Computed values

Task: estimate the r²SCAN+rVV10 result for non-crystalline In$_{0.65}$Ge$_{0.22}$Zn$_{0.13}$O$_{1.55}$ (remark: a learned potential made the glass).
Answer: phonon heat capacity C$_{v}$(100 K) in the harmonic approximation 0.179 J/g·K, phonon heat capacity C$_{v}$(150 K) in the harmonic approximation 0.259 J/g·K, phonon heat capacity C$_{v}$(200 K) in the harmonic approximation 0.319 J/g·K, phonon heat capacity C$_{v}$(250 K) in the harmonic approximation 0.364 J/g·K, phonon heat capacity C$_{v}$(300 K) in the harmonic approximation 0.396 J/g·K and phonon heat capacity C$_{v}$(400 K) in the harmonic approximation 0.438 J/g·K

Task: estimate the r²SCAN+rVV10 result for non-crystalline Ge$_{0.5}$Ta$_{0.5}$O$_{2.25}$ (remark: a learned potential made the glass).
Answer: phonon heat capacity C$_{v}$(500 K) in the harmonic approximation 0.431 J/g·K and phonon heat capacity C$_{v}$(600 K) in the harmonic approximation 0.449 J/g·K

Task: estimate the r²SCAN+rVV10 result for non-crystalline N-Si (48 at.% Si, balance N, ρ = 2.539 g/cm³) (remark: a learned potential made the glass).
Answer: phonon heat capacity C$_{v}$(100 K) in the harmonic approximation 0.181 J/g·K, phonon heat capacity C$_{v}$(150 K) in the harmonic approximation 0.339 J/g·K, phonon heat capacity C$_{v}$(200 K) in the harmonic approximation 0.484 J/g·K, phonon heat capacity C$_{v}$(250 K) in the harmonic approximation 0.609 J/g·K, phonon heat capacity C$_{v}$(300 K) in the harmonic approximation 0.712 J/g·K and phonon heat capacity C$_{v}$(400 K) in the harmonic approximation 0.862 J/g·K

Task: estimate the r²SCAN+rVV10 result for non-crystalline Zn$_{0.63}$Al$_{0.22}$W$_{0.1}$Mg$_{0.05}$O$_{1.31}$ (remark: a learned potential made the glass).
Answer: phonon heat capacity C$_{v}$(100 K) in the harmonic approximation 0.217 J/g·K, phonon heat capacity C$_{v}$(150 K) in the harmonic approximation 0.314 J/g·K, phonon heat capacity C$_{v}$(200 K) in the harmonic approximation 0.391 J/g·K, phonon heat capacity C$_{v}$(250 K) in the harmonic approximation 0.449 J/g·K, phonon heat capacity C$_{v}$(300 K) in the harmonic approximation 0.492 J/g·K and phonon heat capacity C$_{v}$(400 K) in the harmonic approximation 0.549 J/g·K

Task: estimate the r²SCAN+rVV10 result for amorphous Ti88Zr12 oxide (remark: a learned potential made the glass).
Answer: phonon heat capacity C$_{v}$(100 K) in the harmonic approximation 0.227 J/g·K, phonon heat capacity C$_{v}$(150 K) in the harmonic approximation 0.372 J/g·K, phonon heat capacity C$_{v}$(200 K) in the harmonic approximation 0.489 J/g·K, phonon heat capacity C$_{v}$(250 K) in the harmonic approximation 0.577 J/g·K, phonon heat capacity C$_{v}$(300 K) in the harmonic approximation 0.641 J/g·K and phonon heat capacity C$_{v}$(400 K) in the harmonic approximation 0.725 J/g·K

Q: What does r²SCAN+rVV10 give for non-crystalline O$_{0.6}$Al$_{0.25}$Y$_{0.15}$ (remark: a learned potential made the glass)?
A: The phonon heat capacity C$_{v}$(500 K) in the harmonic approximation is 0.724 J/g·K and the phonon heat capacity C$_{v}$(600 K) in the harmonic approximation is 0.756 J/g·K.

Q: What does r²SCAN+rVV10 give for non-crystalline hafnium aluminum oxynitride (Hf$_{0.59}$Al$_{0.41}$O$_{0.788}$N$_{0.671}$) (remark: a learned potential made the glass)?
A: The phonon heat capacity C$_{v}$(500 K) in the harmonic approximation is 0.385 J/g·K and the phonon heat capacity C$_{v}$(600 K) in the harmonic approximation is 0.401 J/g·K.

Q: What does r²SCAN+rVV10 give for non-crystalline zirconium hafnium barium oxynitride (Zr$_{0.54}$Hf$_{0.38}$Ba$_{0.08}$O$_{1.28}$N$_{0.427}$) (remark: a learned potential made the glass)?
A: The phonon heat capacity C$_{v}$(500 K) in the harmonic approximation is 0.392 J/g·K and the phonon heat capacity C$_{v}$(600 K) in the harmonic approximation is 0.405 J/g·K.